{"compound": "monoclinic Al4 Mn1 Se8 Zn1", "space_group": "C2, monoclinic", "system": "600 K", "method": "DFT (r2SCAN)", "lattice thermal conductivity (a) [W/(m K)]": 3.0, "lattice thermal conductivity (b) [W/(m K)]": 3.7, "lattice thermal conductivity (c) [W/(m K)]": 3.0}
{"compound": "rhombohedral Ga1 O4 Sc1 Zn1", "space_group": "R3m, rhombohedral", "system": "600 K", "method": "DFT (r2SCAN)", "lattice thermal conductivity [W/(m K)]": 6.6, "isotopically pure lattice thermal conductivity [W/(m K)]": 6.6, "lattice thermal conductivity in 100 nm grains [W/(m K)]": 4.6, "lattice thermal diffusivity [mm²/s]": 1.9, "isochoric heat capacity [MJ/(m³ K)]": 3.42, "heat capacity weighted anharmonic linewidth percent of frequency": 4.5}
{"compound": "orthorhombic P1 S1 Tm1", "space_group": "Pnma, orthorhombic", "system": "300 K", "method": "DFT (r2SCAN)", "lattice thermal conductivity (a) [W/(m K)]": 7.8, "lattice thermal conductivity (b) [W/(m K)]": 8.2, "lattice thermal conductivity (c) [W/(m K)]": 3.0}
{"compound": "Cs2PtF6", "space_group": "P-3m1", "system": "at 300 K", "method": "DFT (r2SCAN)", "lattice thermal conductivity (a) [W/(m K)]": 0.96, "lattice thermal conductivity (b) [W/(m K)]": 0.96, "lattice thermal conductivity (c) [W/(m K)]": 0.69}